DFT results

According to PBEsol on HSE06 geometries, the point defect C_{N} in hexagonal boron nitride (at the measured lattice, charge 0, spin 1/2, about D3h symmetry, nucleus: N with 3 B at 1.44 to 1.45 Å, 4.35 Å from the atom with the most spin, mean of 3 alike) has an isotropic ¹⁴N hfcc of 0.28 MHz, a nitrogen-14 anisotropic hyperfine parameter (A∥ − a)/2 of 0.58 MHz, a ¹⁴N nuclear quadrupole coupling constant of -0.03 MHz and an integrated spin magnetization in the atom's Voronoi volume of 0.011 electrons.
According to r²SCAN ΔSCF, the Si_{As}-Va_{As} complex in cubic gallium arsenide (charge 0, atom: Ga with 1 Si at 2.34 Å and 2 As at 2.42 Å, 2.3 Å from the defect) (remark: such values missed their lab check, which had only other elements; one k-point can split like atoms by about 0.3 eV) has a ΔBE(Ga 2p) vs. defect-free bulk of -0.02 eV, a Ga 2p initial-state CLS vs. defect-free bulk of 0.14 eV and a final-state contribution to the Ga 2p core-level shift relative to the perfect crystal of -0.16 eV.
At the RPBE on rescaled rev-vdW-DF2 geometries level, O in place of one Mo atom 0.6 Å below the Si-terminated Mo3Si(110) surface (O relaxes off the site) (remark: the same calculation in rev-vdW-DF2 missed its lab check on pure metals; metastable, as the impurity lies lower away from the site) shows an O_Mo defect formation energy with chemical potentials from gas-phase H2O minus H2 for O and the elemental solid for Mo of 2.29 eV and an energy of segregation from the corresponding site 4.1 Å deep to this site (negative if favorable) of -0.90 eV.
At the optB88-vdW//PBE0-D3(BJ) level, the gas-phase reaction Zn(C2H5)(dmap) → ZnH(C2H5) + CH3N(CH3)CH2C(CH3)O (dmap: 1-dimethylamino-2-propoxide) (remark: the same calculation in ωB97M-V missed its lab check on main-group barriers; the saddle lies below the separated products) shows a ΔH‡(298 K), single step of 127.5 kJ/mol.
At the RPBE//rev-vdW-DF2 level, SiH2OC(CH3)(CHC(CH3)(O))* → acac* + SiH2* on Co(0001) (acac: acetylacetonate) (remark: not checked against measurements) shows a ΔrE for separately adsorbed species of 0.20 eV.
At the r²SCAN+rVV10 level, the reaction BH3(g) → BH2* + H* (dissociative adsorption) at the two atoms of one dimer (bare Si and bare Si) on clean Si0.75Ge0.25(001)-2×1, strained to the lattice of Si (−1.0%) (2.36 nm² cell) (remark: one random arrangement of the alloy) shows a B-Si bond length of the newly formed bond in the product of 1.94 Å and a H-Si bond length of the newly formed bond in the product of 1.50 Å.
According to ωB97M-V//ωB97X-D3(BJ), the gas-phase dissociative electron attachment e⁻ + GeCl2(NEt2) → GeCl2 + NEt2⁻ (remark: not checked against measurements) has a 0 K thermochemical threshold energy of 0.47 eV.
At the CCSD(T)//ωB97X-D3(BJ) level, the reaction MoO2Cl2(g) + SiHCl3(g) → MoO2(SiCl3)Cl(g) + HCl(g) (remark: not checked against measurements; a species has a lower, rearranged form) shows a ΔH_rxn at 298 K of 114.9 kJ/mol.